Simulation summary

Q: What does r2SCAN meta-GGA give for tetragonal Hf$_{3}$Si$_{2}$ (#127) ((001)-plane biaxial strain: +1%, cell clamped out of plane)?
A: The density of states within about 0.2 eV of the Fermi level is 0.645 states/eV per atom, the energy relative to the unstrained cell is 4.201 meV/atom and the mean in-plane stress, positive in tension is 3.588 GPa.

Q: What does r²SCAN+rVV10 give for TaFeIrZn (F-43m)?
A: The density of states within about 0.2 eV of the Fermi level is 0.134 states/eV per atom.

Task: estimate the WC result for tetragonal Ti$_{2}$WNi (#123).
Answer: density of states within about 0.2 eV of the Fermi level 0.913 states/eV per atom and mean Fermi velocity 3.304 10⁵ m/s

Q: What does LDA (VWN) give for tetragonal Pd$_{2}$AuZn$_{3}$ (#123)?
A: The density of states within about 0.2 eV of the Fermi level is 0.304 states/eV per atom.